Task: estimate the r²SCAN result for an O atom (bonded to 2 Ga and 1 Zn; 2.99 Å from the defect) at an O vacancy holding one H (charge +1; as H on metal; the missing O was bonded to 1 Ga and 3 Zn; nearest metals Ga at 1.7 Å, Zn at 2.0 Å, Zn at 2.3 Å, Zn at 2.6 Å and Ga at 3.8 Å) in low-density a-InGaZnO$_{4}$ (ρ = 4.75 g/cm³) (remark: such values missed their lab check; a learned potential made the glass).
Answer: ¹⁷O quadrupole coupling C_Q (eQV_zz/h) 3.76 MHz and electric field gradient asymmetry parameter 0.62